Computed values

According to rev-vdW-DF2, acetylacetonate loss Rh(acac)(CO)2* → Rh(CO)2* + acac* over Rh(211) carrying a preadsorbed O layer of 7.9 per nm² (1.78 nm² cell, acac: acetylacetonate) (remark: the surface itself rearranges; DFT didn't follow the whole path) has a d(Rh–O) at the transition state for the bond being cleaved of 2.27 Å, a ν_imag of the transition state (magnitude, slab frozen) of 31 cm⁻¹, a transition-state net Bader charge of the adsorbate of 0.02 e and a ZPVE correction to the forward barrier height of -0.08 eV.